First-principles data

Calculations on B₆AlInSb₆As₂ (Fmm2) with DFT-LDA (remark: doubtful: it includes the strain energy of another functional's geometry) yield an energy of mixing from B3AlSb3As and B3InSb3As in the Pmm2 structure of 2.444 meV/atom.